Computed values

Zr7Ni3 (P63mc) by DFT (r2SCAN) → DOS(EF)/(mean DOS on the emptier side) 1.063, avg. density of states g(E) (emptier side) 1.00 per eV per atom
CaScSb (P4/nmm) by DFT (r2SCAN) → DOS(EF)/(mean DOS on the emptier side) 0.50, avg. density of states g(E) (emptier side) 0.45 per eV per atom